Formula & Symmetry & Functional & Remark & Calculated band gap in the cell [eV] \\
\hline
trigonal erbium oxysulfide & P-3m1, trigonal & HSE06, without spin-orbit coupling & 4f levels left out & 4.13 \\